Simulation summary

TbSc2NiC4 in C2/m by PBE → ΔE$_f$ -0.34 eV atom⁻¹
CN$_2$Nb$_3$ in P$\bar{3}$m1, #164 by PBE (remark: doubtful: it includes the strain energy of another functional's geometry) → ΔE$_f$ -0.87 eV atom⁻¹
FNbSe$_2$ in Amm2, #38 by PBE → ΔE$_f$ -1.20 eV atom⁻¹
SnWO5 in Amm2 by PBE → ΔE$_f$ -1.76 eV atom⁻¹
rutile germanium dioxide in P4$_2$/mnm, #136 by PBE (remark: doubtful: it includes the strain energy of another functional's geometry) → ΔE$_f$ -1.58 eV atom⁻¹; vs measured: formation enthalpy = -138.6 kcal/mol, or -2.003 eV/atom (tetragonal, 298 K)
LaGaPb in P63/mmc by PBEsol → ΔE$_f$ -0.49 eV atom⁻¹
LiNi3Cu3Sn in Amm2 by r2SCAN+rVV10 (remark: doubtful: it includes the strain energy of another functional's geometry) → ΔE$_f$ -0.02 eV atom⁻¹
Al$_5$Nb in P6$_3$22, #182 by LAK → ΔE$_f$ -0.24 eV atom⁻¹
AlLiPtSn in F$\bar{4}$3m, #216 by PBEsol → ΔE$_f$ -0.56 eV atom⁻¹
S$_7$SeZr$_4$ in R3m, #160 by PBE → ΔE$_f$ -1.52 eV atom⁻¹
PtRuS$_4$ in Cmmm, #65 by SCAN (remark: doubtful: it includes the strain energy of another functional's geometry) → ΔE$_f$ -0.25 eV atom⁻¹
Ba2CoP2O8 in C2/m by PBE+U → ΔE$_f$ -2.96 eV atom⁻¹
HfSi (hafnium monosilicide) in Cmmm, #65 by PBEsol → ΔE$_f$ -0.54 eV atom⁻¹; vs measured: HfSi (Pnma): formation enthalpy = -142 kJ/mol (298 K)
Al$_5$As$_4$P in R3m, #160 by SevenNet-0+D3(BJ) (machine-learned potential) → ΔE$_f$ -0.46 eV atom⁻¹
Pb2ZrNbO6 in P4mm by PBE (remark: doubtful: it includes the strain energy of another functional's geometry) → ΔE$_f$ -2.19 eV atom⁻¹
Ta$_2$O$_5$ (tantalum pentoxide) in Cmmm, #65 by r2SCAN → ΔE$_f$ -3.07 eV atom⁻¹; vs measured: Ta2O5 (phase not stated): formation enthalpy = -2050 kJ/mol, or -3.035 eV/atom (298 K)